Computed values

Task: estimate the optB88-vdW//rev-vdW-DF2 result for the Langmuir–Hinshelwood step MoO$_2$Cl$_2$* + SiH$_3$* → MoO$_2$Cl* + SiH$_3$Cl* on Mo(321) (remark: the same calculation in rev-vdW-DF2 missed its lab check; only an estimate, as no saddle converged; further bonds break past the saddle).
Answer: E$_{act}$ vs. separately adsorbed reactants 1.69 eV